DFT results

Within PBE+U, Co3FeO8Si2 (Imma, #74) is found to have a ΔH_f of -2.13 eV per atom.
Within PBEsol, an atomically thin sheet of gallium telluride is found to have an a of 4.053 Å, an avg. NN distance r_NN of 2.545 Å, a separation of the outermost nuclei along the surface normal of 4.969 Å, a shortest Te nearest-neighbour distance of 2.663 Å and a longest Te bond length in the first coordination shell of 2.663 Å.